Computed values

Q: What does PBE0-D3(BJ)/SMD//B3LYP-D4 with 12 explicit outer waters give for the aqueous half-reaction [WO2Cl2(H2O)2] + H⁺ + e⁻ ⇌ [WOCl2(OH)(H2O)2] (remark: the method's mean absolute error on like measurements is 0.19 V)?
A: The E° vs SHE is 0.26 V.

Q: What does r2SCAN-D4/SMD//B3LYP-D4 with no outer waters and a literature proton hydration energy give for the aqueous half-reaction [Ir(OH)4(H2O)2] + e⁻ ⇌ [Ir(OH)4(H2O)2]⁻ (remark: the same calculation in ωB97M-V/SMD missed its lab check; the method's mean absolute error on like measurements is 0.26 V)?
A: The E° vs SHE is -0.52 V.

Q: What does ωB97M-V/C-PCM//B3LYP-D4 with no outer waters and a literature proton hydration energy give for the aqueous half-reaction [CoCl4(H2O)2]⁻ + e⁻ ⇌ [CoCl4]²⁻ + 2 H2O (remark: the same calculation in ωB97M-V/SMD missed its lab check; a closed shell was kept, though an open one is lower; a structure keeps a stray imaginary mode)?
A: The E° vs SHE is 2.35 V.

Task: estimate the PBE0-D3(BJ)/SMD//B3LYP-D4 with 12 explicit outer waters result for the aqueous half-reaction [CrF(H2O)5]²⁺ + e⁻ ⇌ [CrF(H2O)5]⁺ (remark: the method's mean absolute error on like measurements is 0.19 V).
Answer: E° vs SHE -0.41 V